V<sub>5</sub>Co<sub>8</sub>(10-11) surface in R-3m, No. 166, 11.8 Å thick film | BEEF-vdW (remark: doubtful) | computed band gap: 0.00 eV
FeCoPt<sub>4</sub>Ni<sub>2</sub> in I4/mmm, No. 139 | HSE | computed band gap: 0.00 eV
FeGa<sub>4</sub>Al in I4/mcm, No. 140 | vdW-DF2 | computed band gap: 0.00 eV
SnGe4C in Cm, (010) surface, 7.6 Å film | HSE | computed band gap: 0.61 eV
Hf<sub>3</sub>Al<sub>2</sub>(100) surface in P4<sub>2</sub>/mnm, No. 136, 3.7 Å thick film | HISS | computed band gap: 0.00 eV
Mg<sub>3</sub>Ir<sub>2</sub>PtIn<sub>3</sub>(10-10) surface in P-62m, No. 189, 6.6 Å thick film | HSE | computed band gap: 0.00 eV
SrPtSb(11-20) surface in P-6m2, No. 187, 6.8 Å thick film | HSE | computed band gap: 0.00 eV
Co<sub>4</sub>ZnGa<sub>3</sub>(110) surface in P4/mmm, No. 123, 6.0 Å thick film | HSE | computed band gap: 0.00 eV
Co<sub>2</sub>Ga<sub>2</sub>Ge(10-10) surface in P-3m1, No. 164, 13.7 Å thick film | r²SCAN | computed band gap: 0.00 eV
RbPdF6 in R-3m | HSE03 | computed band gap: 0.00 eV
CaFe<sub>2</sub>SiP in I4mm, No. 107 | WC | computed band gap: 0.00 eV
Sr<sub>2</sub>Pd<sub>2</sub>Ga, film with its surfaces parallel to the (100) planes, thickness: approx. 10 Å, indexing: ordered cell | HSE | computed band gap: 0.00 eV